CdNi2O4 [Fd-3m]
functional: DFT (LDA)
volume per atom: 10.4 Å³/atom

Ga3PAsSb [Cm], (010) facet, 6.1 Å thick film
functional: PET-OMAD-S (machine-learned potential)
E_surf: 0.65 J/m2

Ta2Si [I4/mcm]
functional: DFT-r2SCAN
electronic density of states near the Fermi level (within about 0.2 eV): 0.505 states/eV per atom

BaSr3Sn4O12 [P-42m]
functional: DFT-PBEsol
me*: 0.28 m_0